- YScSi2O7 (C2/c), C2-ordered, unlike-pair fraction 33%: SevenNet-0 (machine-learned potential) shear modulus (Hill average) 57.91 GPa, Young's modulus (Hill average) 153.6 GPa, highest zone-centre vibration of the computed cell 1078 cm⁻¹, energy relative to the C2 order with 100% unlike pairs 18.00 meV/atom, Poisson's ratio (Hill average) 0.326, longitudinal speed of sound in a polycrystal 7.891 km/s
- InTe (indium monotelluride) (R3m): DFT (LDA) shear modulus (Hill average) 14.74 GPa, Young's modulus (Hill average) 37.52 GPa, elastic constant C11 58.62 GPa, elastic constant C12 19.78 GPa, elastic constant C13 15.72 GPa
- SnWO5 (Cc): PET-OMat-S (machine-learned potential) shear modulus (Hill average) 56.93 GPa, Young's modulus (Hill average) 138.9 GPa, Poisson's ratio (Hill average) 0.220, longitudinal speed of sound in a polycrystal 4.701 km/s, transverse speed of sound in a polycrystal 2.816 km/s, elastic Debye temperature 398.2 K
- Cu2PdH2 (I4/mmm): SevenNet-0 (machine-learned potential) shear modulus (Hill average) 25.85 GPa, Young's modulus (Hill average) 72.72 GPa, elastic constant C11 152.7 GPa, elastic constant C12 103.6 GPa, elastic constant C13 117.2 GPa, elastic constant C33 207.3 GPa